A sheet of BSb was studied in DFT (PBE), where its IP equals 4.51 eV.

Sn2In3Ag3 (space group Pmm2) was studied in TPSS (remark: doubtful: it includes the strain energy of another functional's geometry), where its E_form equals 0.06 eV/atom.